First-principles data

Q: What does HSE06 + SOC give for holes in Pt2HfMgSb2 (I-42d, No. 122)?
A: The Seebeck coefficient at 600 K (doping 1e+18 per cm³) is 43 μV/K, the Seebeck coefficient at 600 K (doping 1e+19 per cm³) is 203 μV/K and the Seebeck coefficient at 600 K (doping 1e+20 per cm³) is 126 μV/K.

Task: estimate the r2SCAN + SOC result for holes in SnMgBi2O6 (R3, No. 146).
Answer: Seebeck coefficient at 600 K (doping 1e+18 per cm³) 813 μV/K, Seebeck coefficient at 600 K (doping 1e+19 per cm³) 615 μV/K, Seebeck coefficient at 600 K (doping 1e+20 per cm³) 417 μV/K and Seebeck coefficient at 600 K (doping 1e+21 per cm³) 222 μV/K

Task: estimate the HSE06 + SOC result for electrons in rubidium arsenide (P63/mmc, No. 194).
Answer: Seebeck coefficient at 600 K (doping 1e+18 per cm³) -259 μV/K, Seebeck coefficient at 600 K (doping 1e+19 per cm³) -166 μV/K and Seebeck coefficient at 600 K (doping 1e+20 per cm³) -57 μV/K

Q: What does r2SCAN + SOC give for holes in Nb2Ca4O9 (P21/c, No. 14) (remark: The holes are so heavy that they may hop rather than move in bands, which the calculation assumes)?
A: The Seebeck coefficient at 600 K (doping 1e+18 per cm³) is 812 μV/K, the Seebeck coefficient at 600 K (doping 1e+19 per cm³) is 614 μV/K, the Seebeck coefficient at 600 K (doping 1e+20 per cm³) is 416 μV/K and the Seebeck coefficient at 600 K (doping 1e+21 per cm³) is 219 μV/K.

Q: What does HSE06 + SOC give for holes in TaKB2O6 (Pmn21, No. 31)?
A: The Seebeck coefficient at 600 K (doping 1e+18 per cm³) is 767 μV/K, the Seebeck coefficient at 600 K (doping 1e+19 per cm³) is 568 μV/K, the Seebeck coefficient at 600 K (doping 1e+20 per cm³) is 370 μV/K and the Seebeck coefficient at 600 K (doping 1e+21 per cm³) is 170 μV/K.

Q: What does HSE06 + SOC give for electrons in cesium metaborate (R-3c, No. 167)?
A: The Seebeck coefficient at 600 K (doping 1e+18 per cm³) is -499 μV/K, the Seebeck coefficient at 600 K (doping 1e+19 per cm³) is -303 μV/K and the Seebeck coefficient at 600 K (doping 1e+20 per cm³) is -128 μV/K.

Task: estimate the r2SCAN + SOC result for holes in U2Na2SiO8F2 (I41/amd, No. 141).
Answer: Seebeck coefficient at 600 K (doping 1e+18 per cm³) 664 μV/K, Seebeck coefficient at 600 K (doping 1e+19 per cm³) 466 μV/K, Seebeck coefficient at 600 K (doping 1e+20 per cm³) 271 μV/K and Seebeck coefficient at 600 K (doping 1e+21 per cm³) 98 μV/K

Q: What does HSE06 + SOC give for holes in AlGa7P8 (F-43m, No. 216)?
A: The Seebeck coefficient at 600 K (doping 1e+18 per cm³) is 626 μV/K, the Seebeck coefficient at 600 K (doping 1e+19 per cm³) is 428 μV/K, the Seebeck coefficient at 600 K (doping 1e+20 per cm³) is 239 μV/K and the Seebeck coefficient at 600 K (doping 1e+21 per cm³) is 85 μV/K.